DFT results

Crystal; Space group; Method; Result
tetragonal zirconium manganese iridium silicide Zr₂MnIr₄Si₃; P4̄m2; r²SCAN; "average Bader charge of Zr 1.82 e; average Bader charge of Mn 0.72 e; average Bader charge of Ir -2.07 e; average Bader charge of Si 1.31 e"
rhombohedral hafnium niobium carbide HfNbC₂; R3̄m; r²SCAN; "average Bader charge of Hf 2.03 e; average Bader charge of Nb 1.88 e; average Bader charge of C -1.96 e"
hexagonal Nb₄C₂AsP; P6̄m2; r²SCAN; "average Bader charge of Nb 1.52 e; average Bader charge of C -1.86 e; average Bader charge of As -1.11 e; average Bader charge of P -1.27 e"
tetragonal intermetallic Mg₈Sn; I4/mmm; r²SCAN; "average Bader charge of Mg 0.40 e; average Bader charge of Sn -3.22 e"